Simulation summary

[DFT (r2SCAN)] monoclinic HfO2 in P21/c symmetry with an Zr fraction of 25% on the cation sites, dopants occupying neighbouring cation planes in turn, the planes normal to c of the polar phase, no external stress, supercell composition Hf24Zr8O64: average low-frequency dielectric constant at constant strain = 18.2, smallest principal component of the clamped static dielectric tensor = 15.0, intermediate principal low-frequency dielectric constant at constant strain, ionic plus electronic = 18.9, highest principal static k value at fixed strain = 20.8
[DFT (PBEsol)] monoclinic ZrO2, space group P21/c, doped with strontium (3.12% of cation sites) and containing 1.56% compensating oxygen vacancies, zero external stress, random alloy modelled by one Zr31SrO63 SQS: average low-frequency dielectric constant at constant strain = 20.7, smallest principal component of the clamped static dielectric tensor = 17.2, intermediate principal low-frequency dielectric constant at constant strain, ionic plus electronic = 21.8, highest principal static k value at fixed strain = 23.2
[DFT (r2SCAN)] HfO2 (polar orthorhombic Pca2₁) doped with Mg on 3.12% of the cation sublattice and charge-balanced by vacancies on 1.56% of O sites, film orientation (111), -3% biaxial strain, Hf31MgO63 simulation cell, one quasi-random structure (remark: not checked against measurements): average low-frequency dielectric constant at constant strain = 20.3, out-of-plane static dielectric constant at fixed strain = 22.6, mean electronic dielectric constant = 4.66, long-axis (a) static dielectric constant, strain-clamped = 17.8, ε22^S (static) = 21.1, ε33^S (static, polar axis c) = 22.1
[r2SCAN+rVV10] monoclinic (P21/c) ZrO2 with Yb on 12.5% of the cation sites and compensating vacancies on 3.12% of the O sites, stress-free, one quasi-random Zr28Yb4O62 cell: average low-frequency dielectric constant at constant strain = 18.7, smallest principal component of the clamped static dielectric tensor = 15.9, intermediate principal low-frequency dielectric constant at constant strain, ionic plus electronic = 19.9, highest principal static k value at fixed strain = 20.4
[DFT-LDA] Ti-doped polar orthorhombic HfO2 (Pca2₁) with Ti on 6.25% of cation sites, film orientation (111), -3% biaxial strain, Hf30Ti2O64 simulation cell, one quasi-random structure (remark: not checked against measurements): average low-frequency dielectric constant at constant strain = 21.2, out-of-plane static dielectric constant at fixed strain = 23.3, mean electronic dielectric constant = 5.35, long-axis (a) static dielectric constant, strain-clamped = 18.9, ε22^S (static) = 23.0, ε33^S (static, polar axis c) = 21.6
[DFT (r2SCAN)] monoclinic HfO2, space group P21/c, doped with neodymium (18.8% of cation sites) and containing 4.69% compensating oxygen vacancies, zero external stress, random alloy modelled by one Hf26Nd6O61 SQS: average low-frequency dielectric constant at constant strain = 18.7, smallest principal component of the clamped static dielectric tensor = 16.5, intermediate principal low-frequency dielectric constant at constant strain, ionic plus electronic = 18.9, highest principal static k value at fixed strain = 20.8
[DFT-LDA] perovskite SrHfO3 supercell of 8 formula units with 1 O replaced by N and another 1 by F, minimum-energy configuration among those sampled, fully optimized, P1 symmetry, a ≤ b ≤ c in pseudocubic notation, monodomain, clamped-cell response at 0 K (remark: the same calculation in r2SCAN+rVV10 missed its lab check): orientationally averaged static dielectric constant = 26.8, a-axis static dielectric constant = 27.4, εb(0) = 26.0, c-axis static dielectric constant = 27.0
[DFT (r2SCAN)] P42/nmc tetragonal modification of Hf0.5Zr0.5O2, lattice-matched to the polar phase's (101) plane under -1% biaxial strain, own minimum-energy orientation, cation disorder from a single Hf16Zr16O64 SQS (remark: the same calculation in r2SCAN+rVV10 missed its lab check): average low-frequency dielectric constant at constant strain = 59.5, strain-clamped static relative permittivity normal to the film, c axis at about 45° to the normal = 55.1, smallest principal component of the clamped static dielectric tensor = 17.4, intermediate principal low-frequency dielectric constant at constant strain, ionic plus electronic = 73.9, highest principal static k value at fixed strain = 87.4
[DFT-LDA] monoclinic Hf0.5Zr0.5O2, space group P21/c, doped with chromium (12.5% of cation sites) and containing 3.12% compensating oxygen vacancies, zero external stress, random alloy modelled by one Hf14Zr14Cr4O62 SQS: average low-frequency dielectric constant at constant strain = 18.0, smallest principal component of the clamped static dielectric tensor = 15.2, intermediate principal low-frequency dielectric constant at constant strain, ionic plus electronic = 18.5, highest principal static k value at fixed strain = 20.5
[DFT (r2SCAN)] La,Ta-codoped polar orthorhombic ZrO2 (Pca2₁) with 6.25% La and 6.25% Ta on the cation sites, film orientation (001), +2% biaxial strain, Zr28La2Ta2O64 simulation cell, one quasi-random structure (remark: not checked against measurements): average low-frequency dielectric constant at constant strain = 32.2, out-of-plane static dielectric constant at fixed strain = 35.6, mean electronic dielectric constant = 4.99, long-axis (a) static dielectric constant, strain-clamped = 23.2, ε22^S (static) = 37.8, ε33^S (static, polar axis c) = 35.6
[DFT-LDA] Hf0.5Zr0.5O2 (polar orthorhombic Pca2₁) doped with Ca on 3.12% of the cation sublattice and charge-balanced by vacancies on 1.56% of O sites, film orientation (111), +1% biaxial strain, Zr16Hf15CaO63 simulation cell, one quasi-random structure (remark: not checked against measurements): average low-frequency dielectric constant at constant strain = 23.9, out-of-plane static dielectric constant at fixed strain = 23.8, mean electronic dielectric constant = 5.26, long-axis (a) static dielectric constant, strain-clamped = 20.7, ε22^S (static) = 25.7, ε33^S (static, polar axis c) = 25.4
[DFT (PBEsol)] monoclinic Hf0.5Zr0.5O2, space group P21/c, doped with scandium (6.25% of cation sites) and containing 1.56% compensating oxygen vacancies, lattice-matched to the polar phase's (111) plane under +1% biaxial strain, own minimum-energy orientation, cation disorder from a single Hf15Zr15Sc2O63 SQS (remark: not checked against measurements): average low-frequency dielectric constant at constant strain = 20.2, static relative permittivity perpendicular to the film plane, strain held fixed, long axis inclined about 55° and twofold axis about 55° to the normal, the normal within the obtuse monoclinic angle = 21.0, mean electronic dielectric constant = 5.27, smallest principal component of the clamped static dielectric tensor = 17.6, intermediate principal low-frequency dielectric constant at constant strain, ionic plus electronic = 21.1, highest principal static k value at fixed strain = 22.0
[DFT (PBEsol)] rutile-structured TiO2 with 1 barium substituted for titanium and 1 missing oxygen atom per 8 formula units, stress-free monoclinic cell (Cm), most stable ordering examined, axes of the rutile prototype with a ≤ b, constant-strain values for one domain at 0 K (remark: the same calculation in r2SCAN+rVV10 missed its lab check; the rutile cell is partly reconstructed; undoped rutile TiO2 comes out much too soft): orientationally averaged static dielectric constant = 26.5, a-axis static dielectric constant = 25.5, εb(0) = 25.5, c-axis static dielectric constant = 28.5
[r2SCAN+rVV10 with PBEsol's Born charges and ε∞] perovskite modification of NaTaO3, (001) film at -3% biaxial strain, space group Pna21, pseudocubic axes a ≤ b, single domain at 0 K and fixed strain (remark: this method missed its lab check; the cell is polar, so this may be a frozen ferroelectric's response; the soft mode is very sensitive to the pseudopotentials): orientationally averaged static dielectric constant = 90.0, static dielectric constant εs normal to the film plane = 171, a-axis static dielectric constant = 49.5, εb(0) = 49.5, c-axis static dielectric constant = 171
[DFT-LDA] undoped tetragonal ZrO2 (P42/nmc) with charge-uncompensated vacancies on 1.56% of O sites, epitaxially constrained to the polar phase's -2% biaxially strained (001) plane, in its own most stable orientation, Zr32O63 cell (remark: the same calculation in r2SCAN+rVV10 missed its lab check): average low-frequency dielectric constant at constant strain = 36.1, out-of-plane static permittivity at fixed strain, fourfold axis in plane = 46.6, smallest principal component of the clamped static dielectric tensor = 20.2, intermediate principal low-frequency dielectric constant at constant strain, ionic plus electronic = 41.4, highest principal static k value at fixed strain = 46.6
[DFT (r2SCAN)] monoclinic ZrO2, space group P21/c, doped with calcium (3.12% of cation sites) and containing 1.56% compensating oxygen vacancies, lattice-matched to the polar phase's (111) plane under +3% biaxial strain, own minimum-energy orientation, cation disorder from a single Zr31CaO63 SQS (remark: not checked against measurements): average low-frequency dielectric constant at constant strain = 21.6, static relative permittivity perpendicular to the film plane, strain held fixed, long axis inclined about 55° and twofold axis about 55° to the normal, the normal within the obtuse monoclinic angle = 22.0, mean electronic dielectric constant = 4.90, smallest principal component of the clamped static dielectric tensor = 17.7, intermediate principal low-frequency dielectric constant at constant strain, ionic plus electronic = 22.8, highest principal static k value at fixed strain = 24.4